Computed values

PBEsol on rescaled r2SCAN geometries run on cobalt disilicide (Fm-3m), O interstitial, under 1 bar each of H2O and H2, if no compound forms (remark: not checked against measurements) finished: log10 of the oxygen solubility (atoms per host atom) at 100 °C = -20.6, log10 of the oxygen solubility (atoms per host atom) at 400 °C = -11.7, log10 of the oxygen solubility (atoms per host atom) at 800 °C = -7.5